DFT results

W$_3$Mo$_4$ [R3m, rhombohedral]
functional: r2SCAN+rVV10
near-Fermi-level density of states (DOS, window half-width ≈ 0.2 eV): 0.705 states/eV per atom